Computed values

otherwise clean Si(001)-2×1, with one As atom just under the site, reaction Cl* + H* → HCl(g) (recombinative desorption) at the two atoms of one dimer (Si-Cl and Si-H), 2.36 nm² cell; r²SCAN+rVV10 (remark: this method missed its lab check on barriers; a lower path may exist; no saddle was found); barrier height: 2.98 eV
4H-carborundum, interstitial O atom complexed with a Si antisite on the C site (Oᵢ–Si_C), 4H polytype, charge 0, C1 symmetry, local vibrational mode: the 2nd highest of 3 found about its light atoms, an asymmetric Si-Si-Si stretch, in a phonon gap; PBEsol at r²SCAN's lattice (remark: its lab check passed, but had no case like this; the structure changed as it relaxed); harmonic frequency ω: 676 cm-1